| Compound | Symmetry | System | Method | Remark | Formation energy E_f [eV] |
|---|---|---|---|---|---|
| tetragonal Cd2OTe | I-42d, #122 | neutral Cd vacancy defect (Vac_Cd), 32-atom supercell, elemental reference states | MACE-MPA-0 (machine-learned potential) | - | 1.68 |
| monoclinic BaFe2F8 | C2, #5 | neutral F vacancy defect (Vac_F) (site 2 of 4), 33-atom supercell, elemental reference states | DFT-r2SCAN | - | 3.86 |
| monoclinic Mg4SnSiO8 | C2/m, #12 | neutral O vacancy defect (Vac_O) (next to 3 Mg and 1 Sn), 28-atom supercell, elemental reference states | MACE-MPA-0+D3(BJ) (machine-learned potential) | - | 5.03 |
| Hf3Zr2S6Se4 | P3m1 | neutral O interstitial, 45-atom cell, from the pure elements | r2SCAN+D3(BJ) | doubtful | -1.59 |
| tetragonal Y3Ru2Ni | P4/mmm, #123 | neutral Y vacancy defect (Vac_Y) (14-fold site), 24-atom supercell, elemental reference states | DFT-PBEsol | doubtful: a label or description may not fit the structure that was computed | 5.27 |
| tetragonal YPt9Ga2 | P4/mmm, #123 | neutral Pt vacancy defect (Vac_Pt) (site 2 of 4), 24-atom supercell, elemental reference states | r2SCAN+SOC | doubtful: it includes the strain energy of another functional's geometry | 1.00 |
| tetragonal Ca8As5Se | I-4, #82 | neutral Ca vacancy defect (Vac_Ca) (site 1 of 2), 28-atom supercell, elemental reference states | PET-OMAD-S (machine-learned potential) | - | 3.50 |
| rhombohedral CaCrF6 | R-3, #148 | neutral Ca vacancy defect (Vac_Ca), 32-atom supercell, elemental reference states | DFT-r2SCAN | doubtful | 11.48 |
| monoclinic InGaAl3As5 | Cm, #8 | neutral Cu at an interstitial site (Cu_i), 30-atom supercell, elemental reference states | DFT-r2SCAN | - | 2.26 |
| Cu3In2 | P-3m1 | neutral Cu vacancy (11-fold site), 45-atom cell, Cu-rich | MACE-MPA-0 (machine-learned potential) | - | 0.23 |
| hexagonal V2Ru3Ir3 | P-6m2, #187 | neutral antisite Ir on the vanadium sublattice (Ir_V) (site 2 of 2), 24-atom supercell, elemental reference states | DFT-r2SCAN | - | 0.48 |
| trigonal InGa2N2As | P3m1, #156 | neutral antisite As on the In sublattice (As_In) (site 1 of 2), 48-atom supercell, elemental reference states | rMS-RPBEl | doubtful: it includes the strain energy of another functional's geometry | 2.23 |